DFT-PBE run on Nb2WCN2 (P3m1) (remark: without LO-TO splitting) finished: highest optical phonon frequency at Γ = 688 cm-1
SevenNet-0 (machine-learned potential) run on orthorhombic Fe₂CoCu (Pmmm, No. 47) (remark: doubtful: it relaxed to a cell whose proportions differ from the given one's by over 8%; without LO-TO splitting) finished: highest optical phonon frequency at Γ = 244 cm-1
SevenNet-l3i5 (machine-learned potential) run on monoclinic Ga₂AlPAs₂ (Cm, No. 8) (remark: without LO-TO splitting) finished: highest optical phonon frequency at Γ = 404 cm-1
MACE-MPA-0 (machine-learned potential) run on trigonal MnTiSb₂ (P-3m1, No. 164) (remark: without LO-TO splitting) finished: highest optical phonon frequency at Γ = 195 cm-1
PET-MAD-S 1.6 (machine-learned potential) run on tetragonal PbSn₄Se₅ (I4/mmm, No. 139) (remark: without LO-TO splitting) finished: highest optical phonon frequency at Γ = 149 cm-1
rev-vdW-DF2 run on monoclinic PbSnBr₄ (C2/m, No. 12) (remark: without LO-TO splitting) finished: highest optical phonon frequency at Γ = 134 cm-1
DFT-PBE run on tetragonal LaSbOSe₂ (P4/nmm, No. 129) (remark: without LO-TO splitting) finished: highest optical phonon frequency at Γ = 444 cm-1
PET-OMat-S (machine-learned potential) run on rhombohedral CdCrSe₂ (R3m, No. 160) (remark: without LO-TO splitting) finished: highest optical phonon frequency at Γ = 214 cm-1